Computed values

Calculations on C2H2 adsorbed on the Si-terminated NiSi2(111) surface with r2SCAN+rVV10//rev-vdW-DF2 (remark: the same calculation in rev-vdW-DF2 missed its lab check) yield an adsorption energy (negative values indicate binding) of -2.12 eV and a formation energy relative to CH4(g) and H2(g) of 2.79 eV.
With ωB97M-V//ωB97X-D3(BJ), we obtain for gaseous AgF2 (name: silver difluoride) a vertical ionisation energy (VIE) of 12.48 eV.
With PBE0-D3(BJ) on r2SCAN+rVV10 geometries, we obtain for one HF molecule in OSG network (SiCOH) of composition Si22C22O33H66 with as many CH3 groups as silicon atoms (at the minimum-energy site of one simulation cell, centre 1.72 Å from the closest atom of the guest-free glass, closest contact H···O = 1.62 Å) (remark: not checked against measurements; the glass is a bond-switching model) an insertion energy (from the gas phase, negative when bound) of -0.44 eV.
Calculations on a C atom (bonded to 4 Si at 1.79 to 1.86 Å; 2.7 Å from the defect's centre; 1.6 Å into the 4H-SiC from the interface at the Si face (0001) of 4H-SiC) at interstitial H (charge 0; spin moment 1 μB; 0.6 Å into the amorphous SiO2 from the interface at the Si face (0001) of 4H-SiC) in a stack of SiO2 on the polar faces of 4H-SiC with PBEsol ΔSCF on HSE06 geometries (remark: atoms' shifts narrowly missed their lab check; one small model of the interface; the mean of any spin-split line) yield a C 1s CLS vs. the mean BE inside defect-free 4H-SiC of -0.65 eV.
Calculations on the aqueous equilibrium [Ti(OH)4(H2O)2] + CH3O3S⁻ + H⁺ ⇌ [Ti(CH3O3S)(OH)3(H2O)2] + H2O (ligand, in any protonation state: methanesulfonate) with PBE0-D3(BJ)/SMD//B3LYP-D4 with no outer waters and a literature proton hydration energy (remark: not checked against measurements, and ωB97M-V/SMD's mean absolute error on binding constants is 8.1 log units) yield a base-10 logarithm of the equilibrium constant at 25 °C of 7.5.
With r²SCAN, we obtain for an In atom (bonded to 4 O; to 5 O without the defect; 3.69 Å from the defect) at interstitial H (charge +1; as a hydroxyl; nearest metals Zn at 2.4 Å, In at 2.6 Å, In at 2.7 Å, Ga at 2.9 Å and In at 3.4 Å) in low-density amorphous InGaZnO4 (5.53 g/cm³) (remark: not checked against measurements; a learned potential made the glass; includes a lasting rearrangement of the glass; without the cell's charged background, about 0.2 eV higher per unit of positive charge; with the core hole its sign may differ) a ΔE_B(In 1s, initial state) with respect to the pristine-film In average of 0.18 eV and a defect-induced initial-state shift in the In 1s binding energy of the same atom of 0.10 eV.
With r²SCAN, we obtain for an ordered alloy formed by replacing 1 out of every 2 Ga atoms with Sc in GaN (P63mc, #186) (wurtzite-type, uncharged GaScN2 cell with P3m1 symmetry, Sc ordered into full (0001) monolayers, shear plane (10-10), shear direction [-12-10], stress-free in all other components) (remark: on a k-mesh that may miss the band edges) a calculated band gap at 17.5% shear strain (highest occupied to lowest unoccupied level, zero if the dopant adds carriers) of 2.01 eV, a calculated band gap at 21% shear strain (highest occupied to lowest unoccupied level, zero if the dopant adds carriers) of 1.87 eV and a calculated band gap at 24.5% shear strain (highest occupied to lowest unoccupied level, zero if the dopant adds carriers) of 1.72 eV.
Calculations on the gas-phase dissociation AlMe2(tBu) → AlMe(tBu) + CH3 with CCSD(T)//ωB97X-D3(BJ) (remark: not checked against measurements) yield a BDE at 0 K of 3.50 eV.